Simulation summary

Q: What does PBEsol give for AlGaInN3 [P3m1]?
A: The ΔEf is -0.59 eV/atom.

Q: What does rev-vdW-DF2 give for tungsten disulfide (WS2) [P63/mmc] (at 3 gigapascals)?
A: The enthalpy relative to the R3m phase is 0.00 meV per atom.

Q: What does PBEsol give for ferroelectric LiTaO3 [R3c] (-1.5% biaxial strain in the (0001) plane)?
A: The lattice strain Δd/d0 of the (0001) planes is 0.966 %.

Task: estimate the PBEsol result for Ru2AsTe [Pmm2].
Answer: theoretical Eg 0.00 eV

Q: What does PBEsol give for Sc2GeSiO7 [C2/m] (C2/m atomic arrangement with 100% mixed pairs)?
A: The ΔEf is -2.95 eV/atom.

Task: estimate the LDA result for La2GeBr2 [R-3m] (remark: doubtful: it includes the strain energy of another functional's geometry).
Answer: ΔEf -1.66 eV/atom

Task: estimate the PBE result for LiNa5F6 [C2/m] (uniaxial [100] strain of -1%).
Answer: unit-cell edge length a 16.75 Å, lattice constant b 3.263 Å, c-axis length 5.650 Å, density 2.688 g/cm^3, mean NN distance 2.254 Å and d_min(F–first shell) 2.176 Å

Q: What does PBEsol give for TaTiSr2O6 [P4/mmm]?
A: The ΔEf is -3.17 eV/atom.

Q: What does PBEsol give for Mo2NbSe4 [C2/m] (uniaxial [001] strain of +3%)?
A: The mean atomic volume is 18.5 A^3/atom.

Q: What does PBEsol give for VWTa3C5 [Imm2]?
A: The mean atomic volume is 10.4 A^3/atom.

Q: What does r2SCAN give for NbTaCs2O6 [Pmm2] (ε_biax = -2.4% in the (001) plane) (remark: doubtful)?
A: The directionally averaged hole effective mass (harmonic mean) is 1.536 m0.

Q: What does PBEsol give for Zn2PH [P-6m2] (in the unit cell of Zn2PF)?
A: The DOS near EF (about ±0.2 eV) is 0.074 states/eV per atom.